DFT results

rev-vdW-DF2 run on the reaction AlBrCl3* → AlCl3* + Br* on Al-terminated Al3Ta(110) (remark: this method puts whole depositions too far uphill) finished: reaction energy (each species adsorbed separately) = -0.25 eV
HSE06 on r2SCAN geometries run on a-GaZnO (Ga:Zn = 5:1), Zn atom (neighbours O at 1.99, 2.03, 2.21 and 2.42 Å; H at 1.82 Å; nearest metal Ga at 3.00 Å; 1.82 Å from the defect) at an O vacancy holding one H (charge 0; as H on metal; the missing O was bonded to 2 Ga and 1 Zn; nearest metals Ga at 1.9 Å, Ga at 2.0 Å, Zn at 2.3 Å, Ga at 3.2 Å and Ga at 3.3 Å) (remark: not checked against measurements; a learned potential made the glass; it may ionize in a larger cell; the isotropic part lacks core polarization; this form is never the stable one in HSE06) finished: isotropic ⁶⁷Zn hyperfine coupling = 24.9 MHz, principal ⁶⁷Zn hyperfine value (smallest in size) = 23.2 MHz, principal ⁶⁷Zn hyperfine value (middle in size) = 23.9 MHz, principal ⁶⁷Zn hyperfine value (largest in size) = 27.6 MHz